formula & symmetry & system & functional & remark & result \\
\hline
Sr3Ca3As4P2 & P-62m & P_As^× center, pure-element reservoirs, 36-atom supercell & PBEsol+D3(BJ) & doubtful: it includes the strain energy of another functional's geometry & formation enthalpy 0.08 eV \\
Mg5Cd3S8 & P-4 & Mg_i^× center, 32 atoms per supercell & SCAN & - & calculated width of the largest electronic gap close to EF 1.800 eV; calculated HOMO-LUMO energy gap ΔEHL 0.560 eV \\
Pb5SSe2Te2 & C2/m & (010) surface, 6.6 Å film & HSEsol & - & calculated bandgap 0.23 eV \\
Mg2CdHgSe4 & I-42m & Te_Se center, 1 of 16 replaced & r2SCAN & - & substitution energy E_sub 0.64 eV \\
Sr2CuP2O8(001) & C2/m & 6.3 Å thick layer & HISS & not the ground state & calculated bandgap 4.75 eV \\
K2TlCl3 & Immm & - & rVV10+SOC & doubtful & hole conductivity effective mass (directional harmonic mean) 0.914 m_0 \\
ScNbGe(001) & P4/nmm & 7.4 Å thick layer & r2SCAN & - & density of electronic states g(E) within roughly 0.2 eV on either side of the Fermi level 0.791 states/eV per atom \\
Fe5Co4Ni(101) & P4/m & 10.3 Å thick layer & PBEsol & - & density of electronic states g(E) within roughly 0.2 eV on either side of the Fermi level 0.817 states/eV per atom; spin polarization near EF -60.39 %; highest spin magnetic moment among all atomic sites 2.955 μB \\